First-principles data

| formula | functional | remark | thermopower at 300 K [μV/K] |
|---|---|---|---|
| tantalum-zirconium glass (53 at.% Ta and 47 at.% Zr) | r²SCAN | a learned potential made the glass; some cells are partly ordered; not converged | 2.5 |
| amorphous Zr66Ni34 | r²SCAN | a learned potential made the glass; not converged | 1.9 |